LaLu₂YO₆ in Pm by PBEsol → bulk elastic modulus 144 GPa
MnFeCoNi in Pmm2 by PET-OMat-S (machine-learned potential) → bulk elastic modulus 120 GPa
LiNbS₃ in R3̄ by PBEsol → bulk elastic modulus 42 GPa
Sc₄InN₅ in R3̄m by PBEsol → bulk elastic modulus 207 GPa
CuZnSe2 in R3m by MACE-MPA-0 (machine-learned potential) → bulk elastic modulus 55 GPa
NaAg₃Li₄S₄ in P4̄3m by SevenNet-0 (machine-learned potential) → bulk elastic modulus 45 GPa
LiTlGe in P63mc by MACE-MPA-0 (machine-learned potential) → bulk elastic modulus 31 GPa
Sn₅GeC₆ in P31m by PET-OMAD-S+D3(BJ) (machine-learned potential) → bulk elastic modulus 139 GPa
Ti2SiGe in C2/m by PBEsol → bulk elastic modulus 134 GPa
Ti2GeO6 in C2 by MACE-MPA-0 (machine-learned potential) → bulk elastic modulus 19 GPa
RuCoNi in P3m1 by MACE-MPA-0 (machine-learned potential) → bulk elastic modulus 228 GPa
ReMo₂O₉ in P3̄m1 by MACE-MPA-0 (machine-learned potential) → bulk elastic modulus 193 GPa
Zn₄TeSSe₂ in Cm by PET-OMAD-S (machine-learned potential) → bulk elastic modulus 61 GPa
Fe₃Co₂Ni in P4/mmm by MEAM (force field) → bulk elastic modulus 201 GPa
Sn4Si7Ge in Cm by GFN1-xTB (tight binding) → bulk elastic modulus 72 GPa
ScInGa₂O₆ in R3 by PBEsol → bulk elastic modulus 182 GPa